{"compound": "junction between Cd0.5Zn0.5Te and magnesium telluride on Cd0.5Zn0.5Te(001)", "method": "HSE06 + SOC", "CBO (MgTe relative to Cd0.5Zn0.5Te) [eV]": 0.762, "VBO (Cd0.5Zn0.5Te relative to MgTe) [eV]": 0.704, "calculated Eg(Zn0.5Cd0.5Te) [eV]": 1.56, "calculated Eg(MgTe) [eV]": 3.02}
{"compound": "cubic LaZn(100) on top of monoclinic gallium oxide (100)", "method": "r2SCAN+rVV10", "shortest distance across the interface [Å]": 2.21, "interface dipole [eV]": -1.00}
{"compound": "CrB-type manganese monoboride", "method": "r2SCAN", "elastic shear modulus [GPa]": 197, "elastic modulus (E) [GPa]": 469}
{"compound": "tantalum molybdenum nickel boride Ta3MoNi2B4", "space_group": "No. 38", "method": "r2SCAN", "V/N [Å³/atom]": 10.9}